First-principles data

When a random alloy of SrMo0.25Cr0.75O4 [I41/a] is calculated with hybrid DFT (HSE06), the E_c(k ≈ (0.35, 0.54, 0)) − E_VBM is 4.26 eV.